First-principles data

- Sc4CoNi2 [R-3m, No. 166], (0001) surface plane: r2SCAN work function 2.73 eV
- MoZnAl2 [I4/mmm, No. 139], (100) surface plane: r2SCAN work function 4.38 eV